DFT results

Compound & System & Functional & Remark & Core-level Al 2p3/2 binding energy (from the vacuum level of the adsorbate-free surface, calibrated to one measured line) [eV] \\
\hline
clean α-Al$_{2}$O$_{3}$(0001) & surface Al atom (bonded to 5 O; 0.6 Å below the adsorbate-free surface's top heavy atom) beside reacted ZnMe2 (split into CH3Zn (on O) and CH3 (on Al)), adsorption density 0.73 nm⁻² & HSE06 ΔSCF on r2SCAN+rVV10 geometries & its lab check passed, but had no case like this; its calibration, in a metal, may not carry over; other products may be lower & 78.42 \\